Simulation summary

r2SCAN run on TiTa3C4 (Pm-3m) finished: magnetization M = 0.00 Bohr magnetons per atom
r2SCAN run on tetragonal Cd₄Cu₂InS₈Zn (P4̄2m, #111) finished: magnetization M = 0.00 Bohr magnetons per atom
r²SCAN+U run on orthorhombic FeO₁₀TaTi₃ (Fdd2, #43) finished: magnetization M = 0.00 Bohr magnetons per atom
r²SCAN+rVV10 run on tetragonal AsCaGe (P4/nmm, #129) finished: magnetization M = 0.00 Bohr magnetons per atom
r2SCAN run on cubic As₄Ga₃Na₃O₁₂ (F4̄3c, #219) finished: magnetization M = 0.00 Bohr magnetons per atom
HSE06+D3 run on GaAlSb2 (I-42d) finished: magnetization M = 0.00 Bohr magnetons per atom
r2SCAN run on tetragonal Ca₄GdNO₄ (I4/m, #87) (remark: the magnetic order is undecided) finished: magnetization M = 0.70 Bohr magnetons per atom
r2SCAN run on tetragonal Ge₂Ir₂RuTi₂ (I4̄2d, #122) finished: magnetization M = 0.00 Bohr magnetons per atom
r²SCAN+rVV10 run on orthorhombic Ag₅CuPt₃ (Cmcm, #63) finished: magnetization M = 0.00 Bohr magnetons per atom
r2SCAN run on rhombohedral O₆₄OsW₁₅Zr₈ (R3, #146) (remark: the magnetic order is undecided) finished: magnetization M = 0.02 Bohr magnetons per atom
r2SCAN run on cubic Mo₂₆Sn (Im3̄m, #229) finished: magnetization M = 0.00 Bohr magnetons per atom
r2SCAN run on hexagonal B₄In₃K₂N₄Sn₂ (P6̄m2, #187) finished: magnetization M = 0.00 Bohr magnetons per atom
r2SCAN run on WAl3 (C2) finished: magnetization M = 0.00 Bohr magnetons per atom
r2SCAN run on orthorhombic C₄NbTi₃ (Cmmm, #65) finished: magnetization M = 0.00 Bohr magnetons per atom
r²SCAN+rVV10 run on rhombohedral AsGa₃In₄O₁₃ (R3, #146) finished: magnetization M = 0.00 Bohr magnetons per atom
r²SCAN+D4 run on trigonal Bi₄Pt₃ (P3̄m1, #164) finished: magnetization M = 0.00 Bohr magnetons per atom
r2SCAN run on tetragonal FePt₈ (I4/mmm, #139) finished: magnetization M = 0.66 Bohr magnetons per atom
r²SCAN+D4 run on WS (P63/m) finished: magnetization M = 0.00 Bohr magnetons per atom
PBEsol run on eulytine-type Bi₄Ge₃O₁₂ finished: magnetization M = 0.00 Bohr magnetons per atom
r2SCAN run on hexagonal N₃SbZr₄ (P6₃/mmc, #194) finished: magnetization M = 0.00 Bohr magnetons per atom
r2SCAN run on tetragonal CaNaPd₆ (P4/mmm, #123) (remark: the magnetic order is undecided) finished: magnetization M = 0.05 Bohr magnetons per atom
r2SCAN run on trigonal Hf₃Li₂Mg₂N₆ (P3m1, #156) finished: magnetization M = 0.00 Bohr magnetons per atom
r²SCAN+rVV10 run on tetragonal Ca₂Cl₇Cs₃ (I4/mmm, #139) finished: magnetization M = 0.00 Bohr magnetons per atom
r2SCAN run on tetragonal SiTa₃ (I4̄, #82) finished: magnetization M = 0.00 Bohr magnetons per atom